C24H20Si [P-421c], +1% biaxial strain in the (110) plane, other dimensions held by r2SCAN+D3(BJ) → average electron effective mass 1.94 m_0
Ge2Bi2S2Te3 [R3m, rhombohedral], +1.6% (0001) biaxial strain by r2SCAN+rVV10 → average electron effective mass 0.23 m_0
Be2SSe [I-42d, tetragonal], -2% (100) biaxial strain by TASK (remark: doubtful) → average electron effective mass 0.34 m_0
Al3Ga2AsSb4 [Cm, monoclinic] by r²SCAN (remark: doubtful) → average electron effective mass 0.09 m_0
HgCd2BeMg2Se6 [Pm, monoclinic] by DFT-LDA → average electron effective mass 0.11 m_0
Cs3RhF6 [R-3] by GGA-PBEsol (remark: doubtful) → average electron effective mass 2.16 m_0
C6Al2Cl10N2S4 [P-1, triclinic], -1% axial strain in the [001] direction by DFT-LDA (remark: doubtful) → average electron effective mass 2.24 m_0
intermetallic NbIrPb [F-43m, cubic] by WC → average electron effective mass 0.23 m_0
CdLi2GeTe4 [I-42m, tetragonal] by r²SCAN → average electron effective mass 0.26 m_0
GeC [P3m1, trigonal] by GGA-PBEsol (remark: doubtful: the result may have an error that comes from the set-up or the analysis) → average electron effective mass 0.48 m_0
rubidium lanthanum sulfide (RbLaS2) [R-3m, rhombohedral] by MS2 → average electron effective mass 0.66 m_0
Hg4MgSeTe4 [Imm2, orthorhombic] by HISS+SOC → average electron effective mass 0.05 m_0